At the DFT (LDA) level, rhombohedral ordered WS$_{1.5}$Se$_{0.5}$ (R3m, rhombohedral) (R3m-type order, 5% pairs of dissimilar atoms) (remark: doubtful: it includes the strain energy of another functional's geometry) shows a ΔH$_f$ of -0.94 eV atom⁻¹.

At the MS-PBEl level, Pb4CdS2Se3 (R-3m) (remark: doubtful: it includes the strain energy of another functional's geometry) shows a ΔH$_f$ of -0.46 eV atom⁻¹.

At the DFT (r2SCAN) level, tetragonal Mg$_5$Ru$_4$In (P4/mmm, tetragonal) shows a ΔH$_f$ of 0.15 eV atom⁻¹.

According to DFT (LDA), orthorhombic ZrMo$_3$S$_8$ (Imm2, orthorhombic) (remark: doubtful: it includes the strain energy of another functional's geometry) has a ΔH$_f$ of -1.29 eV atom⁻¹.

At the DFT (LDA) level, monoclinic Sr$_2$MgSn$_3$ (Cm, monoclinic) shows a ΔH$_f$ of -0.61 eV atom⁻¹.

According to DFT (PBEsol), orthorhombic Pd$_3$Sb$_2$ (Ibam, orthorhombic) has a ΔH$_f$ of -0.45 eV atom⁻¹.

According to BEEF-vdW, trigonal Ta$_3$MoW$_2$C$_3$ (P3m1, trigonal) has a ΔH$_f$ of -0.36 eV atom⁻¹.

According to DFT (PBEsol), orthorhombic Ba$_2$HgAs$_2$ (Cmc2$_1$, orthorhombic) has a ΔH$_f$ of -0.93 eV atom⁻¹.

At the r2SCAN+rVV10 level, orthorhombic Co$_2$Se (Cmcm, orthorhombic) (remark: doubtful: it includes the strain energy of another functional's geometry) shows a ΔH$_f$ of -0.08 eV atom⁻¹.

At the hybrid DFT (HSE06) level, hexagonal TiRuAs (P$\bar{6}$2m, hexagonal) (remark: doubtful: it includes the strain energy of another functional's geometry) shows a ΔH$_f$ of -0.91 eV atom⁻¹.

According to MACE-MPA-0 (machine-learned potential), tetragonal BaLa$_2$Nb$_2$O$_9$ (I4/mmm, tetragonal) has a ΔH$_f$ of -3.16 eV atom⁻¹.

According to SCAN, monoclinic Zr$_4$PtSi$_4$ (C2/m, monoclinic) (remark: doubtful: it includes the strain energy of another functional's geometry) has a ΔH$_f$ of -1.10 eV atom⁻¹.

According to PET-OMat-S (machine-learned potential), trigonal Hf$_2$CoCu$_3$Al$_2$ (P3m1, trigonal) has a ΔH$_f$ of -0.38 eV atom⁻¹.

At the MACE-MPA-0+D3(BJ) (machine-learned potential) level, monoclinic Ca$_2$HgO$_2$Br$_2$ (C2/m, monoclinic) shows a ΔH$_f$ of -2.17 eV atom⁻¹.

At the HSE06+D3(BJ) level, Mg2Ga2O2Se3 (P-3m1) shows a ΔH$_f$ of -1.48 eV atom⁻¹.

At the DFT (LDA) level, Zn2Ge3O8 (C2/m) shows a ΔH$_f$ of -1.99 eV atom⁻¹.

At the r2SCAN+rVV10 level, tetragonal Y$_2$RuPt$_3$Si$_4$ (P$\bar{4}$m2, tetragonal) shows a ΔH$_f$ of -1.16 eV atom⁻¹.

At the DFT (LDA) level, monoclinic Mo$_2$ReSnS$_8$ (Pm, monoclinic) (remark: doubtful: it includes the strain energy of another functional's geometry) shows a ΔH$_f$ of -0.75 eV atom⁻¹.

According to hybrid DFT (HSE06), rhombohedral Ca$_2$Cu$_3$Zn (R$\bar{3}$m, rhombohedral) (remark: doubtful: it includes the strain energy of another functional's geometry) has a ΔH$_f$ of -0.09 eV atom⁻¹.

At the PET-OMat-S (machine-learned potential) level, rhombohedral Sc$_5$InGaN$_7$ (R3m, rhombohedral) shows a ΔH$_f$ of -1.36 eV atom⁻¹.

According to DFT (PBEsol), tetragonal SrSc$_4$Ga$_5$ (P4/mmm, tetragonal) has a ΔH$_f$ of -0.57 eV atom⁻¹.

At the DFT (PBEsol) level, hexagonal Y$_3$IrCuNiAl$_3$ (P$\bar{6}$2c, hexagonal) shows a ΔH$_f$ of -0.64 eV atom⁻¹.

According to DFT (LDA), Hf3Te2Se (R32) has a ΔH$_f$ of -0.93 eV atom⁻¹.

At the DFT (r2SCAN) level, monoclinic C$_7$H$_5$BrTe$_2$ (P2$_1$, monoclinic) (remark: doubtful: it includes the strain energy of another functional's geometry) shows a ΔH$_f$ of 0.21 eV atom⁻¹.

At the BLYP level, rhombohedral Ti$_3$Ag$_3$Pt$_2$ (R$\bar{3}$m, rhombohedral) (remark: doubtful: it includes the strain energy of another functional's geometry) shows a ΔH$_f$ of -0.17 eV atom⁻¹.

According to r2SCAN+rVV10, tetragonal Zr$_3$NbFe$_2$ (P4/mmm, tetragonal) has a ΔH$_f$ of 0.06 eV atom⁻¹.

At the DFT (PBEsol) level, rhombohedral ZnV$_2$O$_4$ (R3m, rhombohedral) (magnetic ordering: ferromagnetic) shows a ΔH$_f$ of -2.04 eV atom⁻¹.

According to DFT (r2SCAN), Sc3Ni4Zn2 (C2/m) has a ΔH$_f$ of -0.41 eV atom⁻¹.

According to WC, rhombohedral LiRuO$_3$ (R$\bar{3}$c, rhombohedral) (remark: doubtful: it includes the strain energy of another functional's geometry) has a ΔH$_f$ of -1.50 eV atom⁻¹.

According to DFT (PBEsol), cubic Ba$_2$CrNbO$_6$ (Fm$\bar{3}$m, cubic) (remark: not the ground state) has a ΔH$_f$ of -2.86 eV atom⁻¹.

At the SevenNet-l3i5 (machine-learned potential) level, Ba3Pb5O8 (I4mm) shows a ΔH$_f$ of -1.58 eV atom⁻¹.

According to DFT (PBEsol), CuInSn2O6 (R3) has a ΔH$_f$ of -1.43 eV atom⁻¹.